[DFT-r2SCAN] K2InSb (Pbcm, No. 57): elastic shear modulus = 12 GPa, modulus of elasticity = 29 GPa
[DFT-r2SCAN] Ni3Al7 (Im-3m, No. 229): elastic shear modulus = 75 GPa, modulus of elasticity = 188 GPa
[DFT-r2SCAN] NaCa3RuO6 (R-3c, No. 167): elastic shear modulus = 63 GPa, modulus of elasticity = 159 GPa
[DFT-r2SCAN] CaNiSn (P21/c, No. 14): elastic shear modulus = 24 GPa, modulus of elasticity = 64 GPa
[r2SCAN+rVV10] 1T-SnSe2 (P-3m1): elastic shear modulus = 20 GPa, modulus of elasticity = 49 GPa
[DFT-r2SCAN] Ti3WC4 (I4/mmm, No. 139): elastic shear modulus = 226 GPa, modulus of elasticity = 542 GPa
[DFT-r2SCAN] Zr4Co2In5 (P2/m): elastic shear modulus = 61 GPa, modulus of elasticity = 151 GPa
[DFT-r2SCAN] Ca7Tl3N2 (Cmmm, No. 65): elastic shear modulus = 33 GPa, modulus of elasticity = 80 GPa
[r2SCAN+rVV10] Pd5Ge (C2/m, No. 12): elastic shear modulus = 50 GPa, modulus of elasticity = 137 GPa
[r2SCAN+rVV10] froodite (PdBi2): elastic shear modulus = 22 GPa, modulus of elasticity = 60 GPa
[DFT-r2SCAN] ZrMn6Ge6 (P6/mmm, No. 191): elastic shear modulus = 103 GPa, modulus of elasticity = 249 GPa
[DFT-r2SCAN] ZrSi2-type TiGe2: elastic shear modulus = 80 GPa, modulus of elasticity = 195 GPa
[DFT-r2SCAN] Ca2PdGe3 (P6/mmm, No. 191): elastic shear modulus = 42 GPa, modulus of elasticity = 105 GPa
[DFT-r2SCAN] CaYAlSiO6 (Pc, No. 7): elastic shear modulus = 130 GPa, modulus of elasticity = 324 GPa
[DFT-r2SCAN] ZrGe2O6 (P42/mnm): elastic shear modulus = 121 GPa, modulus of elasticity = 310 GPa
[DFT-r2SCAN] TiMo7 (Im-3m, No. 229): elastic shear modulus = 110 GPa, modulus of elasticity = 289 GPa
[r2SCAN+U] Ca3In2O6 (Pmc21, No. 26): elastic shear modulus = 60 GPa, modulus of elasticity = 156 GPa
[r2SCAN+U] A-site-ordered perovskite AgCu3V4O12: elastic shear modulus = 106 GPa, modulus of elasticity = 276 GPa
[r2SCAN+rVV10] Ca4Pd5P5 (Cmcm): elastic shear modulus = 43 GPa, modulus of elasticity = 114 GPa
[DFT-r2SCAN] HfNbC2 (R-3m, No. 166): elastic shear modulus = 208 GPa, modulus of elasticity = 501 GPa
[DFT-r2SCAN] CaIr2P2 (P3221): elastic shear modulus = 55 GPa, modulus of elasticity = 146 GPa
[DFT-r2SCAN] BaSr2OsO6(O2) (P2/m): elastic shear modulus = 45 GPa, modulus of elasticity = 115 GPa
[DFT-r2SCAN] CaLaPt8B2 (P6/mmm): elastic shear modulus = 70 GPa, modulus of elasticity = 186 GPa
[r2SCAN+rVV10] YGaS3 (Cmc21): elastic shear modulus = 17.3 GPa, modulus of elasticity = 44.5 GPa
[DFT-r2SCAN] MgHfPd (P4/nmm, No. 129): elastic shear modulus = 46 GPa, modulus of elasticity = 119 GPa
[r2SCAN+rVV10] SnBi (I-4m2, No. 119): elastic shear modulus = 15 GPa, modulus of elasticity = 42 GPa
[r2SCAN+rVV10] baryte (BaSO4): elastic shear modulus = 23 GPa, modulus of elasticity = 61 GPa [experimental value: shear modulus 22.3 GPa (barite, isotropic polycrystal average), Young's modulus 57.8 GPa (barite, polycrystal, natural massive barite)]
[DFT-r2SCAN] MgNbFe4 (F-43m, No. 216): elastic shear modulus = 88 GPa, modulus of elasticity = 219 GPa
[DFT-r2SCAN] Ba11Mg8Bi14 (C2/m, No. 12): elastic shear modulus = 18 GPa, modulus of elasticity = 45 GPa
[DFT-r2SCAN] V5Ge3C (P63/mcm): elastic shear modulus = 108 GPa, modulus of elasticity = 258 GPa
[r2SCAN+D4] Si3Te4 (R-3m, No. 166): elastic shear modulus = 15 GPa, modulus of elasticity = 40 GPa
[DFT-PBEsol] Pt2Si (I4/mmm): elastic shear modulus = 75 GPa, modulus of elasticity = 203 GPa